Simulation summary

Task: estimate the r2SCAN result for Sc6RuGa2 (P-62m).
Answer: log-log slope of magnetic moment versus volume 0.81 and hydrostatic bulk modulus 79.9 GPa

Task: estimate the r2SCAN result for Sr4CaO5 (I4/m).
Answer: average electron effective mass 0.54 m0

Task: estimate the r2SCAN result for Sc5Pd2Pt (I4/mcm).
Answer: μ0M 0.033 T and electron spin polarisation at εF -3 %

Task: estimate the r2SCAN+rVV10 result for C9H6N6 (P-1).
Answer: 2p-projected electron count per C site in the occupied bands 2.5, barycentre of the filled part of the C 2p band referenced to the valence band edge Ev -5.50 eV, 1s-projected electron count per H site in the occupied bands 0.7, barycentre of the filled part of the H 1s band referenced to the valence band edge Ev -6.83 eV, 2p-projected electron count per N site in the occupied bands 3.4 and barycentre of the filled part of the N 2p band referenced to the valence band edge Ev -5.27 eV

Task: estimate the r2SCAN+rVV10 result for SrC18 (P-62m).
Answer: density of electronic states at εF 0.12 per eV per atom

Q: What does r2SCAN+rVV10 give for NbS2Br2 (C2/m)?
A: The 4d-projected electron count per Nb site in the occupied bands is 3.9, the 3p-projected electron count per S site in the occupied bands is 4.1, the barycentre of the filled part of the S 3p band referenced to the valence band edge Ev is -4.09 eV, the 4p-projected electron count per Br site in the occupied bands is 5.3 and the barycentre of the filled part of the Br 4p band referenced to the valence band edge Ev is -2.84 eV.

Task: estimate the r2SCAN+U result for Co7Sb2O12 (C2).
Answer: C44 54.7 GPa, C55 50.6 GPa, C66 60.6 GPa, C15 16.7 GPa, C25 -18.1 GPa and C35 -2.6 GPa

Task: estimate the r2SCAN result for BaNiGa (P2_1/c).
Answer: ε2 at 3 eV excluding the intraband (Drude) term 8.7 and ε2 at 5 eV excluding the intraband (Drude) term 4.5

Task: estimate the r2SCAN+rVV10 result for CsGaZrBr6 (P-31c).
Answer: nearest-neighbour Zr–Br distance 2.64 angstrom, nearest-neighbour Ga–Br distance 3.01 angstrom and nearest-neighbour Cs–Br distance 3.55 angstrom

Task: estimate the r2SCAN result for Ba2Au7In (P-4m2).
Answer: calculated fundamental gap including spin–orbit effects 0.00 eV

Task: estimate the r2SCAN result for NaLi2Mg2SbO6 (C2/m).
Answer: hole mass parallel to the c-axis 2.2 m0, hole effective mass perpendicular to the bc plane 5.9 m0 and m*h,b 7.2 m0

Q: What does r2SCAN+rVV10 give for Cs2TcI2Br4 (I4/mmm)?
A: The largest on-site spin moment (sphere-integrated) is 2.22 Bohr magnetons.